When an O atom (neighbours Ga at 1.80 Å (which has 4 O), Ga at 1.82 Å (3 O); 2.64 Å from the defect) at an O vacancy (charge 0; the missing O was bonded to 1 In and 2 Ga; nearest metals Ga at 1.3 Å, Ga at 1.8 Å, In at 2.4 Å, Ga at 3.3 Å and Ga at 3.6 Å) in amorphous ternary oxide containing indium and gallium in a mole ratio of 1 to 5 is calculated with LAK with a full core hole on r2SCAN geometries (remark: such values missed their lab check; a learned potential made the glass), the oxygen K-edge absorption threshold shift ΔE relative to the same atom in the absence of the defect is -1.09 eV and the change in oxygen K-edge X-ray absorption centroid energy from that of the same atom without the defect is -0.18 eV.